DFT results

We ran LAK on r²SCAN geometries on an O atom (bonded to 1 Ga and 2 Zn at 1.83 to 1.98 Å) in a-InGaZnO4 cooled at a rate of 3 × 10¹² K/s (defect-free, melt-quenched sample 8) (remark: such values missed their lab check; a learned potential made the glass) and found that its ¹⁷O quadrupolar coupling constant C_Q is 5.24 MHz.